Calculations on the (Si_Ga–O_P) defect complex in cubic gallium monophosphide (charge -1, spin 1/2, about C1 symmetry, nucleus: Ga with 4 P at 2.37 to 2.39 Å, 4.25 Å from the atom with the most spin) with DD-PBE0 on HSE06 geometries (remark: this charge is never the stable one; the isotropic part lacks core polarization) yield a Fermi contact term for ⁶⁹Ga of 192 MHz and an axial hyperfine coupling constant b of ⁶⁹Ga (with A∥ = a + 2b) of 4.49 MHz.
With HSE06 hybrid DFT, we obtain for the (Sn_Ga–Mn_Ga) defect complex in wurtzite gallium mononitride (charge 0, spin 5/2, about C1 symmetry, nucleus: Ga with 4 N at 1.90 to 1.98 Å, 3.23 Å from the atom with the most spin, the lower in isotropic coupling's size of 2 such) (remark: the isotropic part lacks core polarization) a Fermi contact term for ⁶⁹Ga of 8.86 MHz and an axial hyperfine coupling constant b of ⁶⁹Ga (with A∥ = a + 2b) of 0.65 MHz.
With PBEsol on HSE06 geometries, we obtain for a Ti_Ga center in β-gallium sesquioxide in C2/m (charge 0, spin 1/2, on the Ga site with 6 O at a mean 2.00 Å, about Cs symmetry, nucleus: Ga with 6 O at 1.93 to 2.07 Å, 3.07 Å from the atom with the most spin, mean of 2 alike) (remark: the isotropic part lacks core polarization) a Fermi contact term for ⁶⁹Ga of 305 MHz and an axial hyperfine coupling constant b of ⁶⁹Ga (with A∥ = a + 2b) of 1.05 MHz.
With DD-PBE0 on HSE06 geometries, we obtain for As on Ga's site next to a vacancy of Ga in zinc-blende GaAs in F-43m (charge -2, spin 1/2, about Cs symmetry, nucleus: Ga with 4 As at 2.44 to 2.49 Å, 10.07 Å from the atom with the most spin) (remark: rough, as it's sensitive to the k-mesh; the isotropic part lacks core polarization) a Fermi contact term for ⁶⁹Ga of 42.5 MHz and an axial hyperfine coupling constant b of ⁶⁹Ga (with A∥ = a + 2b) of 1.99 MHz.
Calculations on F on O's site next to Ga on Hf's site in HfZrO4 in Pc (polar orthorhombic phase, Hf and Zr in alternate (001) planes, charge +1, spin 1/2, on the O site with 2 Hf and 1 Zr at a mean 2.11 Å, about C1 symmetry, nucleus: Ga with 5 O at 1.89 to 2.05 Å, part of the defect, 2.02 Å from the atom with the most spin) with HSE06 hybrid DFT (remark: a lower, rearranged state exists; the isotropic part lacks core polarization) yield a Fermi contact term for ⁶⁹Ga of -74.7 MHz and an axial hyperfine coupling constant b of ⁶⁹Ga (with A∥ = a + 2b) of -1.07 MHz.
With DD-PBE0 on HSE06 geometries, we obtain for the (Ga_Al–Ga_Al) defect complex in alpha-aluminum(III) oxide in R-3c (charge -1, spin 1/2, about C1 symmetry, nucleus: Ga with 6 O at 1.86 to 2.12 Å, part of the defect, 2.85 Å from the atom with the most spin) (remark: this charge is never the stable one; the isotropic part lacks core polarization) a Fermi contact term for ⁶⁹Ga of 17.6 MHz and an axial hyperfine coupling constant b of ⁶⁹Ga (with A∥ = a + 2b) of -0.25 MHz.